Simulation summary

Within GGA-PBEsol, MnGa₅ (Cm) is found to have an a of 8.901 angstrom, a length of lattice vector b of 8.901 angstrom and a c-axis lattice parameter of 9.607 angstrom.